{"compound": "LiFeHfTiO6", "space_group": "R3", "method": "PBEsol+DMFT", "theoretical VBM–CBM gap [eV]": 2.96}
{"compound": "CrPS2", "space_group": "C2/m", "method": "HSE12s", "theoretical VBM–CBM gap [eV]": 0.00}